First-principles data

## Sn3Sr4O10 (I4/mmm, tetragonal), 119Sn Mössbauer resonance
DFT-r2SCAN results
mean isomer shift δ with respect to CaSnO3 or SnO2: -0.02 mm/s

## Sn4Pd6Ba (P-6m2, hexagonal), 119Sn Mössbauer resonance
DFT-r2SCAN results
mean isomer shift δ with respect to CaSnO3 or SnO2: 1.84 mm/s

## SnPdY (P-62m, hexagonal), 119Sn Mössbauer resonance
DFT-r2SCAN results
mean isomer shift δ with respect to CaSnO3 or SnO2: 1.75 mm/s

## Sn3V4Nb2C3 (C2/c, monoclinic), 119Sn Mössbauer resonance
DFT-r2SCAN results
mean isomer shift δ with respect to CaSnO3 or SnO2: 1.98 mm/s

## Sn2Ag2HfSc (P3m1, trigonal), 119Sn Mössbauer resonance
DFT-r2SCAN results
mean isomer shift δ with respect to CaSnO3 or SnO2: 1.61 mm/s

## Sn2CoAc (Cmcm, orthorhombic), 119Sn Mössbauer resonance
DFT-r2SCAN results
mean isomer shift δ with respect to CaSnO3 or SnO2: 1.87 mm/s

## Pd5PtSn4 (Immm), 119Sn Mössbauer spectrum
DFT-r2SCAN results
mean isomer shift δ with respect to CaSnO3 or SnO2: 1.72 mm/s

## Sn3GaAu4La2 (P-4m2, tetragonal), 119Sn Mössbauer resonance
DFT-r2SCAN results
mean isomer shift δ with respect to CaSnO3 or SnO2: 1.75 mm/s

## AuSnF (C2), 119Sn Mössbauer spectrum
DFT-r2SCAN results
mean isomer shift δ with respect to CaSnO3 or SnO2: 2.59 mm/s

## Sn4Te3S (Pmn2_1, orthorhombic), 119Sn Mössbauer resonance
r2SCAN+rVV10 results
mean isomer shift δ with respect to CaSnO3 or SnO2: 3.51 mm/s

## Sn2LaCa (Amm2, orthorhombic), 119Sn Mössbauer resonance
DFT-r2SCAN results
mean isomer shift δ with respect to CaSnO3 or SnO2: 1.98 mm/s

## Sn3Ca4Sr3N2 (Cmmm, orthorhombic), 119Sn Mössbauer resonance
DFT-r2SCAN results
mean isomer shift δ with respect to CaSnO3 or SnO2: 1.93 mm/s

## Ca3MgSn12 (P4/mmm), 119Sn Mössbauer spectrum
DFT-r2SCAN results
mean isomer shift δ with respect to CaSnO3 or SnO2: 2.63 mm/s

## Sn6Mg5Y4 (Cmc2_1, orthorhombic), 119Sn Mössbauer resonance
DFT-r2SCAN results
mean isomer shift δ with respect to CaSnO3 or SnO2: 1.84 mm/s

## Ba3Mg2Sn9 (Immm), 119Sn Mössbauer spectrum
DFT-r2SCAN results
mean isomer shift δ with respect to CaSnO3 or SnO2: 2.39 mm/s

## La2NiIr3Sn4 (P-4m2), 119Sn Mössbauer spectrum
DFT-r2SCAN results
mean isomer shift δ with respect to CaSnO3 or SnO2: 1.57 mm/s

## SnAgLu (P-62m, hexagonal), 119Sn Mössbauer resonance
DFT-r2SCAN results
mean isomer shift δ with respect to CaSnO3 or SnO2: 1.68 mm/s

## Sn4Ir3RhSr2 (P-4m2, tetragonal), 119Sn Mössbauer resonance
DFT-r2SCAN results
mean isomer shift δ with respect to CaSnO3 or SnO2: 1.62 mm/s

## Sn4Cu3MgBa2 (P-4m2, tetragonal), 119Sn Mössbauer resonance
DFT-r2SCAN results
mean isomer shift δ with respect to CaSnO3 or SnO2: 2.03 mm/s

## Ba2IrPt3Sn4 (P-4m2), 119Sn Mössbauer spectrum
DFT-r2SCAN results
mean isomer shift δ with respect to CaSnO3 or SnO2: 1.77 mm/s

## CaSn2O5 (P-1), 119Sn Mössbauer spectrum
DFT-r2SCAN results
mean isomer shift δ with respect to CaSnO3 or SnO2: 0.19 mm/s

## Sn3Rh4MnSr2 (P-4m2, tetragonal), 119Sn Mössbauer resonance
DFT-r2SCAN results
mean isomer shift δ with respect to CaSnO3 or SnO2: 1.71 mm/s

## Sn2CuEu (Cmcm, orthorhombic), 119Sn Mössbauer resonance
DFT-r2SCAN results
mean isomer shift δ with respect to CaSnO3 or SnO2: 1.92 mm/s

## Sn3ZnMg3 (Cmmm, orthorhombic), 119Sn Mössbauer resonance
DFT-r2SCAN results
mean isomer shift δ with respect to CaSnO3 or SnO2: 2.36 mm/s